DFT results

Crystal  Space group  Case  Theory  Nb–O nearest-neighbour bond length for charge -1 [Å]  off-center displacement of Nb (charge state -1) [Å]
YAG (yttrium aluminum garnet)  No. 230  Nb substitutional on Y  r²SCAN  2.33  0.00